Computed values

* In24TaV7O56 in Fmm2: r2SCAN ΔEf -2.04 eV per atom
* FeCo₂B(120) in Pnma: r2SCAN E_surf 2.82 J m-2
* Pt4Sn5 in P63/mmc: r2SCAN+rVV10 elastic shear modulus 43 GPa, elastic modulus (E) 118 GPa
* BaSrBiInO₆ in F-43m: B3LYP ΔEf -1.95 eV per atom
* RbAg₃Cd₂ in P6/mmm: r2SCAN crystal density 7.23 g/cm³, decomposition energy (negative if stable) 38 meV per atom, atomisation energy per atom 1.94 eV per atom, DOS at the Fermi level 0.42 per eV per atom
* CrPt₂ in Cmmm, interstitial C atom (Cᵢ): r2SCAN C binding energy (one added atom) -2.19 eV, V(host + one C atom) − V(host) 7.3 Å³, change in total magnetic moment of the cell on adding one C atom 0.95 Bohr magnetons
* Cd₂ZnS₃ in Imm2: HSE06 calculated minimum direct band gap 2.37 eV, calculated energy gap including spin-orbit interaction 2.36 eV
* orthorhombic lithium magnesium nitride: a fit to the RPA's screening (on r2SCAN's bands) screening parameter 1.28 Å⁻¹
* Ba₃Sc₂O₆ in I4/mmm: r2SCAN+rVV10 B0 106 GPa
* LaBi₂O₄I in P4/mmm: HSE06 calculated minimum direct band gap 2.42 eV, calculated energy gap including spin-orbit interaction 1.58 eV
* PdPt₂Te₆ in P-31m: r2SCAN+rVV10 B0 58 GPa
* Mg₂HgS₃ in Fdd2: HSE06 calculated energy band gap 2.75 eV
* orthorhombic Y2Mo3O12 in Pbcn, Mo on Y's site: the study of a defect in HSE06 (in r2SCAN's lattice) depth of the defect donor level from the conduction band edge (HSE06 hybrid functional) 2.40 eV, defect acceptor charge transition level (CTL) relative to EV from the HSE06 hybrid functional 5.53 eV, HSE06 depth of the defect's deepest level from the nearer band edge 2.40 eV
* CaTa4O11 in P6322, (11-22) surface: r2SCAN E_surf 1.31 J m-2
* Ca2Ni3Ge2 in Pmma: r2SCAN ΔEf -0.51 eV per atom
* Cu₃Al(121) in Pmmn: r2SCAN E_surf 1.62 J m-2